With r²SCAN on r²SCAN+rVV10 geometries, we obtain for a surface Ge atom (bonded to 2 Ge, and to N of the adsorbate; 0.7 Å below the adsorbate-free surface's top heavy atom) beside reacted NH (inserted into a surface Ge-Ge bond) on clean (100) surface of germanium with p(2×2) ordering of buckled dimers (0.78 nm⁻² coverage) (remark: other products may be lower; less sure, as electrons probably drifted into a level that the hole pulls down) a Bader charge on core-ionised Ge, counting the hole's positive charge of 0.43 e.